an extra Al atom in amorphous MgSiO3, Fermi level at mid-gap; DD-PBE0 on r²SCAN geometries (remark: not checked against measurements; a learned potential made the glass); preferred charge state: 3 e
aluminum interstitial in amorphous GeO2, Fermi energy at midgap; HSE06 on r²SCAN geometries (remark: not checked against measurements; a learned potential made the glass); preferred charge state: 1 e
lanthanum interstitial in amorphous Si2N2O, Fermi energy at midgap; DD-PBE0 on r²SCAN geometries (remark: not checked against measurements; a learned potential made the glass; the guest binds to a flaw of the glass in some cells); preferred charge state: 1 e
gallium interstitial in amorphous Si2N2O, Fermi energy at midgap; PBEsol on r²SCAN geometries (remark: not checked against measurements; a learned potential made the glass; the guest binds to a flaw of the glass in some cells); preferred charge state: 1 e
strontium interstitial in amorphous Al2O3, Fermi energy at midgap; DD-PBE0 on r²SCAN geometries (remark: not checked against measurements; a learned potential made the glass); preferred charge state: 2 e
antimony interstitial in amorphous InGaZnO4, Fermi energy at midgap; r2SCAN meta-GGA (remark: not checked against measurements; a learned potential made the glass; the cell was lower at charge +3 and +4, which isn't counted); preferred charge state: 5 e
beryllium interstitial in amorphous Si3N4, Fermi energy at midgap; r²SCAN+rVV10 on r²SCAN geometries (remark: not checked against measurements; a learned potential made the glass; no lower charge was tried; the guest binds to a flaw of the glass in some cells); preferred charge state: 0.00 e
an extra Zn atom in organosilicate glass (SiCOH) with two methyl groups to three Si, Fermi level at mid-gap; DD-PBE0 on r²SCAN geometries (remark: not checked against measurements; the glass is a bond-switching model; no lower charge was tried); preferred charge state: 0.00 e
added Al atom in a-SiBCN (8% H), Fermi energy at midgap; r²SCAN+rVV10 on r²SCAN geometries (remark: not checked against measurements; the glass is a bond-switching model; the guest binds to a flaw of the glass in some cells); preferred charge state: 1 e
one Ru interstitial in FSG (SiOF) with 7% F, Fermi energy at midgap; PBEsol on r²SCAN geometries (remark: not checked against measurements; the glass is a bond-switching model); preferred charge state: 0.00 e
indium interstitial in amorphous Si2N2O, Fermi energy at midgap; r²SCAN+rVV10 on r²SCAN geometries (remark: not checked against measurements; a learned potential made the glass); preferred charge state: 1 e
an extra Mg atom in amorphous SiOₓ with x = 1.5, Fermi level at mid-gap; r²SCAN+rVV10 on r²SCAN geometries (remark: not checked against measurements; the glass is a bond-switching model; no lower charge was tried); preferred charge state: 0.00 e
hexagonal carborundum (SiC) (space group P63mc), Sn_Si at the Si core of the basal-plane 30° Shockley partial dislocation, 4H polytype, Burgers vector 1/3⟨1-100⟩, line along ⟨11-20⟩, glide plane (0001), core structure: glide set, with its core atoms paired along the line, one defect per 12.3 Å of line; HSE06 on r²SCAN geometries (remark: not checked against measurements); ground-state charge of the core-segregated defect with E_F at the middle of the band gap: 0.00 e; equilibrium charge state q in the bulk for E_F = E_VBM + E_g/2: 0.00 e
an extra Na atom in silicon-rich hydrogenated amorphous silicon nitride (SiN:H) with 13% H, Fermi level at mid-gap; r²SCAN+rVV10 on r²SCAN geometries (remark: not checked against measurements; the glass is a bond-switching model); preferred charge state: 1 e
an extra Ga atom in hydrogenated amorphous silicon, with 10% H, Fermi level at mid-gap; r2SCAN meta-GGA (remark: not checked against measurements; a learned potential made the glass; the cell was lower at charge 0, which isn't counted); preferred charge state: 1 e
iron interstitial in amorphous SiO2, Fermi energy at midgap; r²SCAN+rVV10 on r²SCAN geometries (remark: not checked against measurements; a learned potential made the glass); preferred charge state: 1 e
an extra K atom in amorphous La2Si2O7, Fermi level at mid-gap; r²SCAN+rVV10 on r²SCAN geometries (remark: not checked against measurements; a learned potential made the glass); preferred charge state: 1 e
interstitial Li in organosilicate glass (SiCOH) with CH2 making up a quarter of the inter-silicon bridges, Fermi energy at midgap; r2SCAN meta-GGA (remark: not checked against measurements; the glass is a bond-switching model); preferred charge state: 1 e
sodium interstitial in amorphous Y2Si2O7, Fermi energy at midgap; r2SCAN meta-GGA (remark: not checked against measurements; a learned potential made the glass); preferred charge state: 1 e
magnesium interstitial in amorphous Al2SiO5, Fermi energy at midgap; PBEsol on r²SCAN geometries (remark: not checked against measurements; a learned potential made the glass); preferred charge state: 2 e
interstitial Sn atom in amorphous hydrogenated silicon carbonitride, a-SiCN:H, containing 39 at.% H, Fermi energy at midgap; PBEsol on r²SCAN geometries (remark: not checked against measurements; the glass is a bond-switching model; no lower charge was tried); preferred charge state: 0.00 e
an extra Rh atom in hydrogenated amorphous silicon carbide (SiC:H) with 42% H, Fermi level at mid-gap; r2SCAN meta-GGA (remark: not checked against measurements; the glass is a bond-switching model; no lower charge was tried); preferred charge state: -1 e
an extra Na atom in amorphous GeO2, Fermi level at mid-gap; HSE06 on r²SCAN geometries (remark: not checked against measurements; a learned potential made the glass); preferred charge state: 1 e
interstitial Mo in borosilicate glass at 4 B : 15 Si, Fermi energy at midgap; PBEsol on r²SCAN geometries (remark: not checked against measurements; the glass is a bond-switching model); preferred charge state: 1 e
an extra K atom in amorphous Al3O3N, Fermi level at mid-gap; PBEsol on r²SCAN geometries (remark: not checked against measurements; a learned potential made the glass); preferred charge state: 1 e
added Cu atom in a-SiBCN (8% H), Fermi energy at midgap; r2SCAN meta-GGA (remark: not checked against measurements; the glass is a bond-switching model; no lower charge was tried; the guest binds to a flaw of the glass in some cells); preferred charge state: -1 e
an extra Bi atom in amorphous Al2O3, Fermi level at mid-gap; r²SCAN+rVV10 on r²SCAN geometries (remark: not checked against measurements; a learned potential made the glass); preferred charge state: 1 e
interstitial Li in a-SiN:H with 20 at.% H, Fermi energy at midgap; r2SCAN meta-GGA (remark: not checked against measurements; the glass is a bond-switching model); preferred charge state: 1 e
interstitial Co in organosilicate glass (SiCOH) with a CH3/Si ratio of 2/3, Fermi energy at midgap; r2SCAN meta-GGA (remark: not checked against measurements; the glass is a bond-switching model; a higher charge may be more stable); preferred charge state: 1 e
thallium interstitial in amorphous Si3N4, Fermi energy at midgap; HSE06 on r²SCAN geometries (remark: not checked against measurements; a learned potential made the glass; the guest binds to a flaw of the glass in some cells); preferred charge state: 1 e
an extra In atom in amorphous SiO2 of low density, Fermi level at mid-gap; PBEsol on r²SCAN geometries (remark: not checked against measurements; the glass is a bond-switching model); preferred charge state: 1 e
zinc interstitial in amorphous Al2SiO5, Fermi energy at midgap; HSE06 on r²SCAN geometries (remark: not checked against measurements; a learned potential made the glass); preferred charge state: 2 e